Calculated properties

Compound & Symmetry & Case & Functional & Remark & Result \\
\hline
MnTiCl6 & - & sheet, +1.2% biaxial strain in its plane & GGA-PBEsol & - & net magnetic moment μ 0.62 Bohr magnetons per atom \\
CuAu-ordered AlGaAs2 & P-4m2 & - & HSEsol & - & calculated smallest valence-to-conduction band gap at the same k-point 1.616 eV \\
MnVO3 & R-3 & on the lattice of MnNiO3 & GGA-PBE & - & net magnetic moment μ 0.79 Bohr magnetons per atom \\
high quartz (SiO$_{2}$) & - & uniaxially strained by +1% along [0001] & r²SCAN & doubtful & hole conductivity effective mass (directional harmonic mean) 2.879 m_0 \\
cobalt vanadium oxide (CoVO$_{4}$) & Cmmm, #65 & - & GGA-PBEsol & - & enthalpy of formation -1.82 eV/atom \\
As$_{2}$OTe$_{2}$ & P4/nmm, #129 & - & MACE-MPA-0 (machine-learned potential) & - & cell volume per atom 22.8 Å3/atom \\
wurtzite GaBi & - & at 2 gigapascals & GGA-PBEsol & - & cell volume per atom 30.3 Å3/atom \\
cadmium hydride (CdH$_{2}$) & Fm$\bar{3}$m, #225 & - & SCAN & - & cell volume per atom 10.7 Å3/atom \\